1. monoclinic La3Zn4Sn2 (C2/m): PET-OMat-S (machine-learned potential) V/N 25.5 Å3/atom